DFT results

Task: estimate the optB88-vdW//PBE0-D3(BJ) result for the gas-phase reaction Ru3(CO)12 → 3 Ru(CO)4 (remark: not checked against measurements).
Answer: ΔH_298 of dissociation 342.8 kJ mol⁻¹

Q: What does ωB97M-V//PBE0-D3(BJ) give for the gas-phase reaction Mo2Cl8 → 2 MoCl4 (remark: not checked against measurements; a ground state's spin is unsure)?
A: The ΔH_298 of dissociation is 48.9 kJ mol⁻¹.

Task: estimate the r2SCAN-D4//PBE0-D3(BJ) result for the gas-phase reaction [AlCl2(SMe)]2 → 2 AlCl2(SMe) (remark: not checked against measurements).
Answer: dissociation enthalpy (T = 298 K) 206.4 kJ mol⁻¹

Q: What does rev-vdW-DF2//PBE0-D3(BJ) give for the gas-phase reaction Ti2Cl8 → 2 TiCl4 (remark: not checked against measurements)?
A: The ΔH_298 of dissociation is 5.2 kJ mol⁻¹.